DFT results

Task: estimate the EAM (force field) result for ZrTaPt in P4/nmm (remark: doubtful: it relaxed to a cell whose proportions differ from the given one's by over 8%).
Answer: lowest optical phonon at the zone centre (negative if imaginary) 64.51 cm⁻¹

Task: estimate the DFT (PBEsol) result for ZrNi2In in P63/mmc.
Answer: bulk modulus 153 GPa

Task: estimate the r2SCAN meta-GGA result for InGa2N2As in Imm2 (+1.5% biaxial strain parallel to (001)).
Answer: volume 16.1 Å³/atom

Q: What does r2SCAN meta-GGA give for Ba3Sr3S2Se4 in Cm?
A: The formation energy is -2.39 eV/atom.

Q: What does sX-LDA give for PtSSe in R-3m (+5.4% shear, axes [1-100] and [0001]) (remark: doubtful: the gap is so narrow that the bands may be crossed or inverted)?
A: The computed band gap is 0.11 eV.

Q: What does MACE-MPA-0 (machine-learned potential) give for Sc3P2Se in Immm?
A: The bulk modulus is 88 GPa.

Q: What does MACE-MPA-0 (machine-learned potential) give for ScSnIO6 in P312?
A: The bulk modulus is 77 GPa.

Task: estimate the r2SCAN meta-GGA result for Sr2CrNbO6 in C2/m (remark: not the ground state).
Answer: net magnetic moment 0.30 μB/atom

Q: What does DFT (PBEsol) give for AlLa3Y2 in P4/mmm (on the lattice of MgLa3Y2)?
A: The mean distance to the nearest neighbour is 3.427 Å and the mean distance from the Al site to its 12 nearest neighbours is 3.379 Å.

Q: What does r2SCAN meta-GGA give for Zr2CoNi in P21/m (+0.5% biaxial strain in the (001) plane)?
A: The longest distance from Co to its first shell of neighbours is 2.803 Å and the strain normal to the (001) plane is -0.696 %.

Q: What does GW (G0W0 from r²SCAN) give for Sn3SeS5 in R3?
A: The computed band gap is 2.32 eV.

Q: What does HSE06 hybrid DFT give for Lu2OSeF2 in R-3m?
A: The computed band gap is 3.82 eV.

In the lab, unstrained BaTiO3 (P4mm) shows an electronic permittivity of 5.76 (square of refractive index). In the lab, unstrained BaTiO3 (perovskite, P4mm) shows a refractive index of 2.4.
Q: What does DFT (PBEsol) give for tetragonal BaTiO3 in P4mm (-2.4% biaxial strain in the (110) plane, other dimensions held)?
A: The lowest optical phonon at the zone centre (negative if imaginary) is 33.69 cm⁻¹, the mean electronic relative permittivity is 6.515 and the long-wavelength refractive index (mean over directions) is 2.552.

Task: estimate the HSE06 hybrid DFT result for PtCuGa2 in I-4m2.
Answer: elastic Debye temperature 251.0 K

Q: What does r2SCAN meta-GGA give for RaSr2Se3 in P-3m1 (+2% biaxial strain in the (11-20) plane)?
A: The lowest optical phonon at the zone centre (negative if imaginary) is 53.21 cm⁻¹, the mean electronic relative permittivity is 4.668 and the long-wavelength refractive index (mean over directions) is 2.161.

Q: What does r2SCAN meta-GGA give for ordered Mg0.25Zn0.5Cd0.25S0.75Se0.25 in Cm?
A: The mean distance from Cd to its 4 nearest neighbours is 2.566 Å and the mean distance from Zn to its 4 nearest neighbours is 2.370 Å.